Formula  Space group  Case  Theory  Remark  Result  experimental value
NiCu₂Sn₄  C2/m, No. 12  (010) face, film thickness 8.2 Å  vdW-DF2  -  vacuum work function 4.42 eV  -
corundum-type In₂O₃  -  copper dopant on an indium site, substitution level 1/12  r2SCAN50  -  computed widest band gap in the vicinity of the Fermi level 5.911 eV; computed ε(lowest unoccupied) − ε(highest occupied) 5.911 eV; net spin magnetization integrated over the cell 2 μ_B; maximum site-projected spin moment 1.221 μ_B  undoped In2O3 (corundum (α), R-3c): optical gap 3.7 eV
Ti₃IrO  Cmcm, No. 63  (110) face, film thickness 5.7 Å  HSE12s  -  mean density of states in a window of roughly ±0.4 eV centred on EF 0.449 states/eV per atom  -
ordered Mg₀.₅Cd₀.₅O  Pmmn, No. 59  (001) face, film thickness 12.8 Å  r2SCAN+rVV10  -  specific surface energy 1.57 J/m^2  -
CoPdNi₄  C2/m, No. 12  -  SevenNet-l3i5 (machine-learned potential)  -  volume 11.7 Å^3/atom  -
WIr₂Ga  P4/mmm, No. 123  (110) face, film thickness 6.0 Å  r2SCAN meta-GGA  -  mean nearest-neighbour (NN) spacing 2.589 Å; distance between the top and bottom atomic planes of the slab 4.785 Å; minimum atomic pair distance r_min 2.533 Å  -
Y₂Zn₅Si  P2₁/m, No. 11  -  r2SCAN meta-GGA  -  unit-cell parameter a 4.239 Å; cell length b 8.700 Å; unit-cell parameter c 8.112 Å  -
NiAlSn  F-43m, No. 216  neutral tin antisite on the nickel site, pure-element reservoirs, 24-atom supercell  DFT (PBEsol)  -  ΔEf 2.80 eV  -
YAuBi₂  P4/mmm, No. 123  lead dopant on a bismuth site, substitution level 1/16  HSE06 hybrid DFT  -  mean density of states in a window of roughly ±0.4 eV centred on EF 0.414 states/eV per atom  -
Sc₂GaSn₃  -  (001)-oriented slab, approximately 8 Å thick, indexed in the ordered unit cell, with Zn on the outermost Sn sites  DFT (PBEsol)  doubtful  mean density of states in a window of roughly ±0.2 eV centred on EF 0.982 states/eV per atom  -
ordered Sn₀.₅Ge₀.₂₅Si₀.₂₅  I-42d, No. 122  -  LAK  -  computed widest band gap in the vicinity of the Fermi level 0.727 eV; computed ε(lowest unoccupied) − ε(highest occupied) 0.727 eV  -
BaAuIn2Si  I4mm  (100) surface, 6.9 Å film  DFT (PBEsol)  -  specific surface energy 0.74 J/m^2  -
Mg2PtGaO6  R3  Si substituting for Ga, 1 in 4  rev-vdW-DF2  doubtful: it includes the strain energy of another functional's geometry  ΔE_sub -2.87 eV  -
Sc3SiTe2  C2/m  Ge substituting for Si, 1 in 6  r2SCAN meta-GGA  -  ΔE_sub -0.39 eV  -
CsCl-type FeSi  -  gallium dopant on an iron site, substitution level 1/16  r2SCAN meta-GGA  -  unit-cell parameter a 2.749 Å; average of the 8 shortest interatomic distances from the doping site 2.471 Å; relative variation of the volume per atom 2.385 %  -
LaYCu₂Si₂  P-3m1, No. 164  (11-20) face, film thickness 8.3 Å  DFT (PBEsol)  doubtful: the cells may differ in a second way, such as a distortion that only some of them made, so their differences needn't come from the stated change  specific surface energy 1.56 J/m^2  -
Sc₂S  P6₃/mmc, No. 194  (10-10) face, film thickness 11.9 Å  PET-OMat-S (machine-learned potential)  -  specific surface energy 1.14 J/m^2  -
NiSbO₂  C222₁, No. 20  -  DFT (PBEsol)  -  K0 85 GPa  -
CuCd₂GaTe₄  I-42m, No. 121  zinc dopant on a cadmium site, substitution level 1/8  DFT (PBEsol)  -  ΔE_sub -0.06 eV  -
hexagonal VB₂  -  bromine dopant on a boron site, substitution level 1/16  DFT-LDA  -  mean density of states in a window of roughly ±0.4 eV centred on EF 0.491 states/eV per atom  -
Sc₃Cu₃SiGe₂  P-62m, No. 189  (10-10) face, film thickness 11.1 Å  DFT-LDA  doubtful: it includes the strain energy of another functional's geometry  specific surface energy 1.96 J/m^2  -
Au₂SiTe₄  I-42m, No. 121  (101) face, film thickness 10.4 Å  HISS  doubtful: it includes the strain energy of another functional's geometry  specific surface energy 0.19 J/m^2  -
AgAl₈  I4/mmm, No. 139  (001) face, film thickness 8.0 Å  DFT (PBEsol)  -  vacuum work function 4.45 eV  -
Ba₈Pd₃Cu  R-3m, No. 166  lithium dopant on a palladium site, substitution level 1/6  DFT (PBEsol)  -  ΔE_sub 1.86 eV  -